DFT results

| Crystal | Symmetry | Method | Result |
|---|---|---|---|
| monoclinic Br2CuFK | P21/m | r2SCAN+rVV10 | energy separation to the next valence band of the same spin 0.18 eV |
| trigonal AlCrO6W | P-31c | r2SCAN+U | energy separation to the next valence band of the same spin 0.00 eV |
| trigonal Cl6KMoTl | P-31c | r2SCAN+U+rVV10 | energy separation to the next valence band of the same spin 0.12 eV |
| monoclinic Ba2NpO10P2 | C2/m | r²SCAN | energy separation to the next valence band of the same spin 0.68 eV; absolute energy difference between the majority- and minority-spin VBMs 0.68 eV |
| trigonal CdCl6PuTl | P-31c | r2SCAN+rVV10 | energy separation to the next valence band of the same spin 0.00 eV; absolute energy difference between the majority- and minority-spin VBMs 1.53 eV |
| monoclinic CrF5Sr | C2/c | r2SCAN+U | energy separation to the next valence band of the same spin 0.11 eV |
| monoclinic AgO6SnTe | C2/c | r²SCAN | energy separation to the next valence band of the same spin 0.36 eV |
| monoclinic GdO6SbSr2 | P21/c | r²SCAN | energy separation to the next valence band of the same spin 0.02 eV |